Q: What does B1WC give for ZrTiHf2O8 (Immm)?
A: The computed lowest direct band-gap energy E_dir is 4.108 eV.

Task: estimate the evGW0@r²SCAN result for SrAlInSnO6 (R3).
Answer: computed lowest direct band-gap energy E_dir 4.376 eV